Calculated properties

Q: What does r2SCAN+rVV10 give for monoclinic Na2PuScTe4 (P2/m, no. 10)?
A: The mean atoms-in-molecules (AIM) charge on Na is 0.85 e, the mean atoms-in-molecules (AIM) charge on Sc is 1.72 e, the mean atoms-in-molecules (AIM) charge on Pu is 1.59 e and the mean atoms-in-molecules (AIM) charge on Te is -1.26 e.

Q: What does r2SCAN give for orthorhombic Al2La3Sn3 (Cmcm, no. 63)?
A: The mean atoms-in-molecules (AIM) charge on La is 1.25 e, the mean atoms-in-molecules (AIM) charge on Al is 0.38 e and the mean atoms-in-molecules (AIM) charge on Sn is -1.51 e.

Task: estimate the r2SCAN result for orthorhombic Mg4Pt4Y3 (Immm, no. 71).
Answer: mean atoms-in-molecules (AIM) charge on Y 1.74 e, mean atoms-in-molecules (AIM) charge on Mg 1.49 e and mean atoms-in-molecules (AIM) charge on Pt -2.79 e

Q: What does r2SCAN give for tetragonal CdGe2Tb2 (P4/mbm, no. 127)?
A: The mean atoms-in-molecules (AIM) charge on Tb is 1.46 e, the mean atoms-in-molecules (AIM) charge on Cd is -0.38 e and the mean atoms-in-molecules (AIM) charge on Ge is -1.27 e.